Simulation summary

[DFT (PBEsol)] ordered TaAs0.5P0.5 (Imm2, #44), (010) slab, 3.4 Å thin film (remark: doubtful: it includes the strain energy of another functional's geometry): E_surf = 2.06 J/m²
[DFT (r2SCAN)] nickel monosilicide (Pmmn, #59), (010) slab, 16.4 Å thin film: E_surf = 1.77 J/m²
[PET-OMAD-S (machine-learned potential)] karrooite (MgTi2O5) (Cmcm), (001) surface, 5.1 Å film: E_surf = 1.36 J/m²
[DFT (r2SCAN)] C54 titanium digermanide (Fddd, #70), (010) slab, 10.7 Å thin film: E_surf = 1.33 J/m²
[PET-OMat-S (machine-learned potential)] KTlI2 (P4/mmm, #123), (110) slab, 12.2 Å thin film: E_surf = 0.09 J/m²
[PET-OMAD-S (machine-learned potential)] CuInAl (F-43m, #216), (110) slab, 8.6 Å thin film: E_surf = 1.03 J/m²
[PET-MAD-S 1.6 (machine-learned potential)] zinc-blende BP (F-43m), (110) surface, 12.8 Å film: E_surf = 2.14 J/m²
[DFT (PBEsol)] vacancy-ordered double perovskite cesium zirconium iodide, (111) slab, 13.3 Å thin film: E_surf = 0.06 J/m²
[DFT (PBEsol)] InCu3O2 (R-3m), (0001) surface, 6.5 Å film: E_surf = 0.11 J/m²
[PET-MAD-S 1.6 (machine-learned potential)] RuPt4 (I4/mmm, #139), (110) slab, 3.9 Å thin film: E_surf = 2.21 J/m²
[DFT (r2SCAN)] Ga2AlSb3 (P3m1, #156), (11-20) slab, 6.6 Å thin film: E_surf = 0.62 J/m²
[PET-OMat-S (machine-learned potential)] Zr2CN (P4/mmm), (110) surface, 7.0 Å film: E_surf = 1.36 J/m²
[DFT (LDA)] FeB-type titanium monosilicide, (100) slab, 16.3 Å thin film (remark: doubtful: it includes the strain energy of another functional's geometry): E_surf = 2.63 J/m²
[PET-MAD-S 1.6+D3(BJ) (machine-learned potential)] InSc2N3 (Immm, #71), (010) slab, 6.8 Å thin film: E_surf = 1.52 J/m²
[DFT (PBE)] YAlSi (Cmcm), (110) surface, 11.2 Å film: E_surf = 1.40 J/m²
[optB88-vdW] L12 LaPd3 (Pm-3m, #221), (111) slab, 7.2 Å thin film: E_surf = 1.33 J/m²
[DFT (PBEsol)] 4H hexagonal elemental silver, (0001) slab, 11.7 Å thin film: E_surf = 1.02 J/m² [experiment: Ag (Fm-3m): mean surface energy 1.14 J/m² (crystal-vapor)]
[DFT (PBEsol)] Mo2Re (Fmmm, #69), (100) slab, 4.7 Å thin film: E_surf = 3.75 J/m²
[DFT (PBE)] tin(II) fluoride (P4_12_12, #92), (001) slab, 19.3 Å thin film: E_surf = 0.16 J/m²
[DFT (PBE)] ordered W0.5Mo0.5 (Cmmm, #65), (100) slab, 6.3 Å thin film: E_surf = 3.57 J/m²
[vdW-DF-cx] ordered Hf0.5Zr0.5N (I4_1/amd, #141), (001) slab, 9.0 Å thin film (remark: doubtful: it includes the strain energy of another functional's geometry): E_surf = 1.98 J/m²
[PET-OMAD-S (machine-learned potential)] AgCdSb (F-43m, #216), (110) slab, 9.3 Å thin film: E_surf = 0.59 J/m²
[DFT (PBEsol)] zinc silicon nitride (P3m1, #156), (11-20) slab, 4.6 Å thin film: E_surf = 1.49 J/m²
[DFT (PBEsol)] anatase hafnia, (100) slab, 4.0 Å thin film: E_surf = 1.03 J/m²
[PET-MAD-S 1.6 (machine-learned potential)] ordered PbS0.75Se0.25 (R-3m, #166), (11-20) slab, 6.3 Å thin film: E_surf = 0.62 J/m²
[DFT (PBEsol)] RbCd4As3 (R-3m, #166), (11-20) slab, 6.7 Å thin film: E_surf = 0.46 J/m²
[DFT (PBE)] ordered W0.5Mo0.5Si2 (P4/mmm, #123), (110) slab, 9.1 Å thin film: E_surf = 2.20 J/m²
[PET-OMat-S (machine-learned potential)] ordered PbS0.8Te0.2 (C2/m, #12), (100) slab, 12.4 Å thin film: E_surf = 0.31 J/m²
[PBE+D4] CuInF4 (C2/m, #12), (100) slab, 13.7 Å thin film (remark: doubtful: it includes the strain energy of another functional's geometry): E_surf = 0.77 J/m²
[MACE-MPA-0 (machine-learned potential)] Ni2H (R-3m), (11-20) surface, 5.1 Å film: E_surf = 2.64 J/m²
[MACE-MPA-0 (machine-learned potential)] ZnO (P42/mnm), (110) surface, 17.6 Å film: E_surf = 0.88 J/m²
[DFT (PBEsol)] HfTa2Si6 (C222), (001) surface, 6.6 Å film: E_surf = 2.58 J/m²